TaCo9Al2 (P4/mmm)
functional: DFT (r2SCAN)
net magnetic moment μ: 1.14 Bohr magnetons per atom